Computed values

IrCl3 adsorbed on Ir(111) precovered with 7.8 NH per nm², 1.03 nm² cell by rev-vdW-DF2 (remark: the layer rearranges into a higher form than its reference, and a lower one may exist; an adsorbed state may be short-lived; the layer has a lower arrangement that the search missed) => nearest-neighbor distance from adsorbate Ir to surface Ir 2.46 Å, shortest Cl-Ir distance (adsorbate Cl, surface Ir) 2.48 Å, maximum Ir-Cl bond length within the adsorbate 2.45 Å